Mo₃TiN₄ (space group #187), point defect Bi_Mo (site 2 of 2), 1 in 12 / MACE-MPA-0 (machine-learned potential) / substitution energy 5.09 eV